Calculated properties

- HfH(NH$_{2}$)Cl adsorbed on the Hf/N termination of HfN(100): rev-vdW-DF2 Bader charge on the adsorbate (net) -0.49 e, work function change upon adsorption at one adsorbate per 1.03 nm² 0.13 eV, top harmonic vibrational frequency of the adsorbed species 3407 cm⁻¹
- reaction CO* → C* + O* on Si-terminated ZrSi2(021) (axes c < a < b): RPBE//rev-vdW-DF2 (remark: not checked against measurements) ΔE$_{rxn}$ (species adsorbed separately) -1.42 eV
- Zn4SeS3 (P-43m), Sb on Zn's site, an ordered alloy: HSE06 E$_{ZPL}$ (hole capture, initial charge 0) 2.12 eV, Franck-Condon shift d$_{FC}$ for capture of a hole by a center of charge 0 0.55 eV, average vibrational quantum for hole capture by a center of charge 0 20 meV, lower bound on the HR factor for hole capture at charge 0 27.7, classical activation energy for non-radiative capture of a hole by the defect with charge 0 1.11 eV, PL peak position for radiative hole capture by the 0 charge state 1.57 eV
- monoclinic zirconium dioxide, tungsten-for-zirconium substitution (WZr), charge 0, spin 1, about C1 symmetry, nucleus: W with 7 O at 2.02 to 2.20 Å, part of the defect and with the most spin: r²SCAN on HSE06 geometries (remark: transition-metal guests' couplings missed their lab check; the orbital term is left out, and may be large; the isotropic part lacks core polarization; in a test radical the isotropic part was over 25% off the all-electron value) axial part b of the tungsten-183 hyperfine interaction (A∥ = a$_{iso}$ + 2b) 8.26 MHz
- Si(100)-(2×1), with one F on each dimer atom, etch step F(g) → F (on its neighbour Si), with the surface's Si-Si parted (the first reaction of F• near the Si-Si dimer bond of (*O)(*Si)(*SiF)SiF; O inserted in one of its back bonds), 1.18 nm² cell: r²SCAN+rVV10 (remark: its electronic state is in doubt) new silicon–fluorine bond length in the product 1.62 Å
- alpha-gallium nitride, cadmium-for-gallium substitution adjacent to the gallium self-interstitial (Cd$_\text{Ga}$–Ga$_\text{i}$), charge 0, atom: N with 3 Ga at 1.90 Å and 1 Cd at 2.12 Å, 2.1 Å from the defect: r2SCAN ground-state q$_{Bader}$(N) -1.57 e, change in N Bader charge relative to the perfect crystal 0.04 e
- α-quartz SiO2 (P3221), S on O's site next to interstitial H, charge 0, spin 1/2, about C1 symmetry, nucleus: H with 1 S at 2.21 Å, 3 O at 2.40 to 2.48 Å and 1 Si at 2.53 Å, part of the defect and with the most spin: PBEsol on HSE06 geometries (remark: this charge is never the stable one) A$_{iso}$(¹H) 1149 MHz, ¹H anisotropic hyperfine constant b (A∥ = a + 2b) -3.15 MHz, atomic spin population (Voronoi partitioning) 0.675 electrons
- β-Ga2O3 (C2/m), Be on Ga's site next to Li on Ga's site, charge 0, spin 1/2, on the Ga site with 4 O at a mean 1.84 Å and the Ga site with 4 O at a mean 1.84 Å, about C1 symmetry, nucleus: Ga with 4 O at 1.82 to 1.86 Å, 3.14 Å from the atom with the most spin: DD-PBE0 on HSE06 geometries (remark: the isotropic part lacks core polarization) A$_{iso}$(⁶⁹Ga) -40.3 MHz, ⁶⁹Ga anisotropic hyperfine parameter b (A∥ = a + 2b) 0.67 MHz
- amorphous mixed oxide of indium, gallium and zinc in the atomic proportions 10:1:1, In atom (bonded to 5 O; 2.82 Å from the defect) at an O vacancy (charge 0; the missing O was bonded to 3 In and 1 Ga; nearest metals Ga at 1.5 Å, In at 2.2 Å, In at 2.2 Å, In at 2.8 Å and In at 3.6 Å): LAK on r²SCAN geometries (remark: such values missed their lab check, which had only other elements; a learned potential made the glass; the structure isn't a minimum in HSE06; includes a lasting rearrangement of the glass; the sign means little, as η is near 1) nuclear quadrupole interaction constant C_Q(¹¹⁵In) 196 MHz
- amorphous mixed oxide of indium, gallium and zinc in the atomic proportions 1:3:6, O atom (bonded to 1 Ga and 2 Zn at 1.78 to 2.31 Å), defect-free, quenched sample 6: r²SCAN with semicore states (remark: such values missed their lab check; a learned potential made the glass; the sign means little, as η is near 1) C_Q(¹⁷O) 4.37 MHz
- copper dialuminide (I4/mcm), C16 structure, in shear on (110) along [001], other stresses relaxed: r2SCAN strain normal to the shear plane at 1.4% shear strain 0.0 %, strain normal to the shear plane at 3.5% shear strain 0.2 %, strain normal to the shear plane at 7% shear strain 0.8 %, strain normal to the shear plane at 10.5% shear strain 1.5 %, strain normal to the shear plane at 14% shear strain 2.1 %, strain normal to the shear plane at 17.5% shear strain 2.9 %
- PtF4 adsorbed on Pt(111): detailed balance with unit sticking on optB88-vdW//rev-vdW-DF2 (remark: the same calculation in rev-vdW-DF2 missed its lab check on binding energies) base-10 logarithm of the desorption rate constant in s⁻¹ at 200 °C -13.0, base-10 logarithm of the desorption rate constant in s⁻¹ at 300 °C -7.8, base-10 logarithm of the desorption rate constant in s⁻¹ at 400 °C -4.3
- wurtzite AlN (P63mc), B on Al's site next to interstitial H, charge 0, spin 1/2, about Cs symmetry, nucleus: B with 3 N at 1.60 Å and 2 Al at 2.45 to 2.46 Å, part of the defect and with the most spin: r²SCAN on HSE06 geometries (remark: this charge is never the stable one; in a test radical the isotropic part was over 25% off the all-electron value) a$_{iso}$(¹¹B) 159 MHz, ¹¹B anisotropic hyperfine constant b (A∥ = a + 2b) 37.5 MHz
- cubic ZnS:Al (F-43m) with Al_Zn on 1.56% of Zn sites, 4.0×10²⁰ cm⁻³, periodic array of neutral dopants, at the undoped r2SCAN lattice, no spin-orbit coupling: r2SCAN (remark: not checked against measurements) ε$_{F}$ − ε$_{c}$ for the undoped host with a jellium background at matched electron concentration 0.733 eV
- interstitial C near the interface of SiO2 on the polar faces of 4H-SiC (model 3), 4.8 Å into the amorphous SiO2 from interface 1, the Si face, (0001), of 4H-SiC against SiO2, bonded to 1 O + 1 Si at charge +2, bonded to 1 O + 2 Si at charge -2: HSE06 (remark: one site in one model; the defect moves or rebonds away from this site) net spin magnetic moment in charge state 0 0.00 μ_B, C–O bond length, the shortest bond of the C atom, in charge state 0 1.122 Å, IAO-based partial atomic charge on C at total charge 0 0.22 e
- 4H-silicon carbide (P6$_{3}$mc), cadmium-for-silicon substitution (CdSi), 4H polytype, charge -1, spin 1/2, on the hexagonal site of Si, about C1 symmetry, nucleus: Si with 4 C at 1.84 to 1.89 Å, 1.84 Å from the atom with the most spin, mean of 2 alike: PBEsol on HSE06 geometries atomic spin population (Voronoi partitioning) 0.006 electrons
- zero-bias junction of FE Hf$_{0.5}$Zr$_{0.5}$O$_{2}$(001) (Pca2_1) with Ta-terminated TaN(111) on both sides, 8 cation planes thick, ordered alloy, rock-salt TaN strained to fit the film, abrupt single-domain model, polarization counted from cubic fluorite, with 1 O added for each outermost cation at its top interface, polarized toward the top interface: TASK on r²SCAN+rVV10 geometries (remark: not checked against measurements; an electrode reconstructed; an electrode reconstructed in the reference capacitor) change in the top electron barrier on going from the stoichiometric to the off-stoichiometric interface -1.37 eV
- tungsten disilicide (I4/mmm), beryllium-for-tungsten substitution (BeW), rich limits set by the pure elements or spontaneous vacancies, ignoring other compounds: r2SCAN (remark: not checked against measurements; may not be converged with the cell's size) defect formation energy of dissolved Be, W-rich chemical potentials, bulk Be reference 3.80 eV, defect formation energy of dissolved Be, Si-rich chemical potentials, bulk Be reference 2.87 eV
- gaseous Zn(nPr), name: propylzinc: binary-encounter-Bethe (BEB) theory on Hartree-Fock orbitals with an ωB97M-V threshold (remark: this method missed its lab check) total electron ionization (EI) cross-section maximum 11.5 Å²
- amorphous gallium zinc oxide with an atomic Ga:Zn ratio of 5:1, Ga atom (bonded to 4 O; 2.73 Å from the defect) at interstitial H (charge +1; as a hydroxyl; nearest metals Ga at 2.3 Å, Zn at 2.3 Å, Ga at 2.6 Å, Ga at 2.7 Å and Ga at 2.8 Å): LAK on r²SCAN geometries (remark: such values missed their lab check; a learned potential made the glass; includes a lasting rearrangement of the glass) ⁷¹Ga quadrupole coupling constant (C_Q) 25.9 MHz
- bare W(110), Ta atom (bonded to 5 Cl, and to 3 W of the surface) of intact adsorbed TaCl5, coverage 0.88 per nm²: r²SCAN ΔSCF on r²SCAN+rVV10 geometries (remark: its lab check passed, but had no case like this; partly dissociated, with a bond stretched by over 18%; its calibration, in a metal, may not carry over; at best metastable, as a reacted form is lower; less sure for a transition metal in a compound) Ta 4f7/2 core-level binding energy relative to E$_{F}$ (calibrated against one experimental peak) 23.85 eV
- amorphous In-Ga oxide (In:Ga = 1:5), 12 In atoms, defect-free, quenched sample 5: LAK on r²SCAN geometries (remark: such values missed their lab check, which had only other elements; a learned potential made the glass) mean absolute ¹¹⁵In quadrupolar coupling constant C_Q over all sites 241 MHz, mean abs(C_Q) of ¹¹⁵In (5 sites, In–O CN = 5) 221 MHz, mean abs(C_Q) of ¹¹⁵In (7 sites, In–O CN = 6) 255 MHz
- reconstructed amorphous Si$_{3}$N$_{4}$ with NH$_{2}$ and NH, plus 0.9 HCl per nm², recoil ejection of SiCl from the surface, kick along the outward normal to the group SiCl as a whole, which has 3 Si-N bonds to the surface and whose Si lies 2.31 Å below the highest atom, 1.16 nm² cell at 0 K: HSE06 on r²SCAN geometries (remark: not checked against measurements; a learned potential made the glass) energy cost of removing a neutral SiCl group with both fragment and surface held rigid 12.33 eV
- hydroxyl-covered m-HfO$_{2}$(-111) with terminal OH at 2.3/nm², bridging OH at 2.3/nm² and H$_{2}$O at 2.3/nm², C atom (in C2H6Al; bonded to 3 H and Al; C-Al 1.98 Å) of the adsorbed product of the step O-H* + AlMe3 → O-AlMe2* + CH4, coverage 0.76 per nm²: r²SCAN ΔSCF on r²SCAN+rVV10 geometries (remark: its lab check passed, but had no case like this; the product may have lower forms) C 1s BE (vs. E$_{vac}$ of the adsorbate-free surface, one-point calibration to experiment) 288.19 eV